[PET-OMAD-S (machine-learned potential)] ordered Cd0.25Zn0.75Se0.25Te0.75 [R3m, rhombohedral], at p = 2 GPa: volume = 27.0 Å³/atom
[DFT-LDA] Sc2BiO2 [I4/mmm]: volume = 16.2 Å³/atom
[PBE0] Mg6SeTe5 [R3, rhombohedral]: volume = 32.4 Å³/atom
[mBEEF] NbMo3 [Immm, orthorhombic]: volume = 15.9 Å³/atom